Computed values

SevenNet-l3i5 (machine-learned potential) run on InAl5AsSb5 (space group P3m1) finished: Voigt–Reuss–Hill shear modulus = 17.37 GPa, polycrystalline Young's modulus (Hill) = 46.48 GPa, elastic modulus C11 = 73.09 GPa, elastic modulus C12 = 35.92 GPa, elastic modulus C13 = 33.48 GPa, elastic modulus C33 = 78.32 GPa
DD-r2SCANH run on NaCdF₃ (space group #221) finished: theoretical energy gap = 7.67 eV
rMS-RPBEl run on Ta₃SnO₈ (space group #3) finished: electronic DOS in a window of about ±0.4 eV centered on the Fermi energy = 0.371 states/eV per atom
DFT (LDA) run on Fe₂NiB (space group #62), +1.5% shear, axes [001] and [100] finished: electronic DOS in a window of about ±0.4 eV centered on the Fermi energy = 0.783 states/eV per atom, spin polarization P close to the Fermi level = -27.56 %, largest local spin magnetic moment μ_spin = 2.062 μB
revPBE0 run on KBrCl₆ (space group #12) finished: theoretical energy gap = 4.13 eV
PBEsol+DMFT run on HfTa₂Fe₃ (space group #123) finished: largest local d moment surviving at long times in the paramagnet = 0.759 μB, maximum equal-time d-shell moment = 1.820 μB, mass enhancement m*/m = 1.884
GW (G0W0 from PBE) run on hydrogen bromide phase III, (001) biaxial strain, ε = -1.2% finished: theoretical energy gap = 7.11 eV
DFT (r2SCAN) run on CrCo₂PdN (space group #123), uniaxial [001] strain of +2.4% finished: atomic volume = 11.5 Å³/atom
DFT (LDA) run on HgZn5S4Te2 (space group R3) finished: atomic volume = 22.0 Å³/atom
DFT-PBEsol run on CsGaCl₃ (space group #221), relaxed from Pm-3m finished: electronic DOS in a window of about ±0.2 eV centered on the Fermi energy = 0.173 states/eV per atom, Voigt–Reuss–Hill shear modulus = 16.87 GPa, polycrystalline Young's modulus (Hill) = 43.80 GPa, elastic modulus C11 = 59.02 GPa, elastic modulus C12 = 24.72 GPa, elastic modulus C44 = 16.68 GPa
DFT-PBEsol run on LuMn₂Sn₂ (space group #139) (remark: not the ground state) finished: electronic DOS in a window of about ±0.2 eV centered on the Fermi energy = 1.018 states/eV per atom, largest local spin magnetic moment μ_spin = 3.111 μB
DD-PBE0 run on C₄H₅NO₄Se (space group #2), uniaxial [010] strain of +0.8% finished: theoretical smallest direct gap = 5.637 eV
HISS+SOC run on C₄H₂₀B₄Br₂N₂O₆ (space group #2), 3 GPa (remark: doubtful) finished: CBM effective mass = 7.44 m_0
DFT-PBEsol run on Pb₂MgSn₂Te₅ (space group #166) finished: theoretical energy gap = 0.27 eV
MS-PBEl run on Ga5AlB2N8 (space group P3m1), at 3 GPa finished: theoretical energy gap = 2.76 eV
DFT-PBEsol run on Co3CuNi4 (space group Cm), -3% biaxial strain in the (001) plane finished: net spin moment = 0.90 Bohr magnetons per atom
DFT (r2SCAN) run on SrZrWO₆ (space group #149) finished: atomic volume = 14.7 Å³/atom
PET-OMat-S (machine-learned potential) run on CoNiGe₂Si₂ (space group #160), (0001) biaxial strain, ε = +2% finished: E_strain = 5.571 meV per atom, average in-plane stress (tensile positive) = 3.319 GPa
TM run on Y₂Mo₂O₇ pyrochlore finished: theoretical energy gap = 0.00 eV
DFT-PBEsol run on AuAg (space group #166) finished: polycrystalline P-wave velocity = 3.552 km s⁻¹, transverse acoustic velocity vT in polycrystalline form = 1.461 km s⁻¹, θD from the mean sound velocity = 192.3 K
DFT (r2SCAN) run on Ga₂Al₄AsBi₅ (space group #156) finished: Voigt–Reuss–Hill shear modulus = 26.48 GPa, polycrystalline Young's modulus (Hill) = 66.93 GPa, elastic modulus C11 = 86.37 GPa, elastic modulus C12 = 31.60 GPa, elastic modulus C13 = 23.59 GPa, elastic modulus C33 = 95.16 GPa
r2SCAN+SOC run on Ti₂WAl₂ (space group #12) finished: electronic DOS in a window of about ±0.2 eV centered on the Fermi energy = 0.655 states/eV per atom
DFT (r2SCAN) run on NiCo₂Ge₂ (space group #127) finished: ΔEf = 0.02 eV atom⁻¹
SevenNet-0 (machine-learned potential) run on Ta₂Ag₉Ni (space group #123) (remark: doubtful: it relaxed to a cell whose proportions differ from the given one's by over 8%) finished: wavenumber of the lowest-lying optical phonon at the Brillouin zone centre (negative if imaginary) = 50.36 cm-1